First-principles data

CoNiGeSi (space group Pmn21, no. 31) | DFT-PBE (remark: doubtful: it includes the strain energy of another functional's geometry) | ΔE_f -0.4 eV per atom
W3Ge2Si4 (space group C2/m, no. 12) | SCAN (remark: doubtful: it includes the strain energy of another functional's geometry) | ΔE_f -0.1 eV per atom
3R-zirconium dichloride (space group R3m, no. 160) | DFT (LDA) (remark: doubtful: it includes the strain energy of another functional's geometry) | ΔE_f -2.1 eV per atom; vs measured: ZrCl2 (phase not stated): formation enthalpy -502 kJ/mol (298.15 K)
SiGe2C2 (space group Cm, no. 8) | DFT-r2SCAN (remark: doubtful: it includes the strain energy of another functional's geometry) | ΔE_f 0.8 eV per atom